Calculated properties

* rhombohedral LiLuSSe (R-3m): GGA-PBEsol energy of formation -1.66 eV/atom